Calculated properties

With ωB97M-V//ωB97X-D3(BJ), we obtain for gaseous VOCl3 (name: trichlorooxovanadium) an energy of the relaxed cation relative to the cation at the neutral geometry of -0.33 eV and an energy change of the anion on relaxation from the neutral geometry of -0.57 eV.
With ωB97M-V//ωB97X-D3(BJ), we obtain for gaseous GeHMe2Cl (name: chlorodimethylgermane) an energy of the relaxed cation relative to the cation at the neutral geometry of -0.63 eV.
With ωB97M-V//ωB97X-D3(BJ), we obtain for gaseous FeOBr2 (name: dibromooxoiron) (remark: spin-contaminated) a cation energy change on optimisation from the neutral molecule's geometry (cation isomerises) of -1.19 eV.
Calculations on gaseous MoO2Cl2 (name: dichlorodioxomolybdenum) with ωB97M-V//ωB97X-D3(BJ) yield an energy of the relaxed cation relative to the cation at the neutral geometry of -0.36 eV and an energy change of the anion on relaxation from the neutral geometry of -0.65 eV.
Calculations on gaseous ClF (name: chlorine monofluoride) with ωB97M-V//ωB97X-D3(BJ) yield an energy of the relaxed cation relative to the cation at the neutral geometry of -0.16 eV and an energy change of the anion on relaxation from the neutral geometry of -1.95 eV.
Calculations on gaseous Ni(CO)3(SMe2) (name: tricarbonyl(dimethyl sulfide)nickel) with ωB97M-V//ωB97X-D3(BJ) yield an energy of the relaxed cation relative to the cation at the neutral geometry of -0.56 eV.
With ωB97M-V//ωB97X-D3(BJ), we obtain for gaseous MgEt(OH) (name: ethyl(hydroxo)magnesium) an energy of the relaxed cation relative to the cation at the neutral geometry of -0.70 eV.
With ωB97M-V//ωB97X-D3(BJ), we obtain for gaseous Ir(iPr-amd)(CO)2 (name: dicarbonyl(N,N'-diisopropylacetamidinato)iridium) an energy of the relaxed cation relative to the cation at the neutral geometry of -0.24 eV.
Calculations on gaseous Ni(CO)3(N2) (name: tricarbonyl(dinitrogen)nickel) with ωB97M-V//ωB97X-D3(BJ) yield an energy of the relaxed cation relative to the cation at the neutral geometry of -0.61 eV.
Calculations on gaseous In(NMe2) (name: (dimethylamido)indium) with ωB97M-V//ωB97X-D3(BJ) yield an energy of the relaxed cation relative to the cation at the neutral geometry of -0.50 eV.
With ωB97M-V//ωB97X-D3(BJ), we obtain for gaseous Sn(tBu)(NMe2)3 (name: (tert-butyl)tris(dimethylamido)tin) an energy of the relaxed cation relative to the cation at the neutral geometry of -0.54 eV.
Calculations on gaseous Te(NHMe)2 (name: bis(methylamido)tellurium) with ωB97M-V//ωB97X-D3(BJ) yield an energy of the relaxed cation relative to the cation at the neutral geometry of -0.68 eV.
Calculations on gaseous Ni(OH) (name: hydroxonickel) with ωB97M-V//ωB97X-D3(BJ) yield an energy of the relaxed cation relative to the cation at the neutral geometry of -0.11 eV.
Calculations on gaseous BCl3(NCMe) (name: (acetonitrile)trichloroboron) with ωB97M-V//ωB97X-D3(BJ) yield an energy of the relaxed cation relative to the cation at the neutral geometry of -0.49 eV.
With ωB97M-V//ωB97X-D3(BJ), we obtain for gaseous Mo(acac)2 (name: bis(acetylacetonato)molybdenum) an energy of the relaxed cation relative to the cation at the neutral geometry of -0.54 eV.
Calculations on gaseous YCl2I (name: dichloroiodoyttrium) with ωB97M-V//ωB97X-D3(BJ) yield an energy of the relaxed cation relative to the cation at the neutral geometry of -0.53 eV and an energy change of the anion on relaxation from the neutral geometry of -0.15 eV.
With ωB97M-V//ωB97X-D3(BJ), we obtain for gaseous NHiPr (name: isopropylaminyl radical) (remark: spin-contaminated) a cation energy change on optimisation from the neutral molecule's geometry (cation isomerises) of -5.25 eV.
With ωB97M-V//ωB97X-D3(BJ), we obtain for gaseous SiFBrI2 (name: bromofluorodiiodosilane) an energy of the relaxed cation relative to the cation at the neutral geometry of -0.45 eV and an energy change of the anion on relaxation from the neutral geometry of -1.27 eV.
Calculations on gaseous GeF4(PMe3) (name: tetrafluoro(trimethylphosphine)germanium) with ωB97M-V//ωB97X-D3(BJ) yield an E_cation(relaxed, weakly bound fragments) − E_cation(neutral geometry) of -1.85 eV.
Calculations on gaseous RuBr3 (name: ruthenium tribromide) with ωB97M-V//ωB97X-D3(BJ) (remark: a ground state's spin is unsure) yield an energy of the relaxed cation relative to the cation at the neutral geometry of -0.11 eV.
With ωB97M-V//ωB97X-D3(BJ), we obtain for gaseous As(OEt)3 (name: triethoxyarsine) an energy of the relaxed cation relative to the cation at the neutral geometry of -0.69 eV.
Calculations on gaseous GaH2(NiPr2) (name: (diisopropylamido)dihydridogallium) with ωB97M-V//ωB97X-D3(BJ) yield an energy of the relaxed cation relative to the cation at the neutral geometry of -0.48 eV.
With ωB97M-V//ωB97X-D3(BJ), we obtain for gaseous Sr(C5Me5)2 (name: bis(pentamethylcyclopentadienyl)strontium) an energy of the relaxed cation relative to the cation at the neutral geometry of -0.41 eV.
With ωB97M-V//ωB97X-D3(BJ), we obtain for gaseous AlMe2Br (name: bromodimethylaluminium) an energy of the relaxed cation relative to the cation at the neutral geometry of -0.50 eV.
With ωB97M-V//ωB97X-D3(BJ), we obtain for gaseous AlMe2(CF3) (name: dimethyl(trifluoromethyl)aluminium) an energy of the relaxed cation relative to the cation at the neutral geometry of -1.26 eV.
Calculations on gaseous Al(nBu)Cl2 (name: butyldichloroaluminium) with ωB97M-V//ωB97X-D3(BJ) yield an energy of the relaxed cation relative to the cation at the neutral geometry of -0.96 eV.
With ωB97M-V//ωB97X-D3(BJ), we obtain for gaseous Sr(allyl)2 (name: bis(allyl)strontium) an energy of the relaxed cation relative to the cation at the neutral geometry of -0.62 eV.
Calculations on gaseous PdBr (name: palladium monobromide) with ωB97M-V//ωB97X-D3(BJ) yield an energy of the relaxed cation relative to the cation at the neutral geometry of 0.00 eV and an energy change of the anion on relaxation from the neutral geometry of -0.03 eV.
With ωB97M-V//ωB97X-D3(BJ), we obtain for gaseous IrF(CO)2 (name: dicarbonylfluoroiridium) an energy of the relaxed cation relative to the cation at the neutral geometry of -0.24 eV and an energy change of the anion on relaxation from the neutral geometry of -0.48 eV.
Calculations on gaseous SiF3(NH2) (name: aminotrifluorosilane) with ωB97M-V//ωB97X-D3(BJ) yield an energy of the relaxed cation relative to the cation at the neutral geometry of -0.76 eV.
Calculations on gaseous SiH3(nPr) (name: propylsilane) with ωB97M-V//ωB97X-D3(BJ) yield an energy of the relaxed cation relative to the cation at the neutral geometry of -0.95 eV.
Calculations on gaseous IrFCl2 (name: dichlorofluoroiridium) with ωB97M-V//ωB97X-D3(BJ) (remark: a ground state's spin is unsure) yield an energy of the relaxed cation relative to the cation at the neutral geometry of -0.16 eV.